crystal	space group	theory	magnetization M [Bohr magnetons per atom]
CoFe3Nb2	P63/mmc	GGA-PBEsol	0.37
PdRh6Co	P4/mmm	HISS	0.50